First-principles data

| Crystal | Method | Result |
|---|---|---|
| BiOF(001) (P4/nmm)/Ga$_{2}$Se$_{3}$(010) (Cc) | r²SCAN+rVV10 with HSE06 band edges | valence-band edge of BiOF above that of Ga$_{2}$Se$_{3}$ -2.74 eV; conduction-band edge of BiOF above that of Ga$_{2}$Se$_{3}$ -0.589 eV |
| CdTe(111)B (F$\bar{4}$3m)/MoS$_{2}$(0001) (R3m) | r²SCAN+rVV10 with HSE06 band edges | valence-band edge of CdTe above that of MoS$_{2}$ 0.615 eV; conduction-band edge of CdTe above that of MoS$_{2}$ 0.496 eV |
| KLuS$_{2}$(0001) (R$\bar{3}$m)/CuInS$_{2}$(101) (I$\bar{4}$2d) | r²SCAN+rVV10 with HSE06 band edges | valence-band edge of KLuS$_{2}$ above that of CuInS$_{2}$ 1.13 eV; conduction-band edge of KLuS$_{2}$ above that of CuInS$_{2}$ 3.23 eV |
| AlAs(110) (F$\bar{4}$3m)/InSb(110) (F$\bar{4}$3m) | r²SCAN+rVV10 with HSE06 band edges | valence-band edge of AlAs above that of InSb -0.948 eV; conduction-band edge of AlAs above that of InSb 0.943 eV |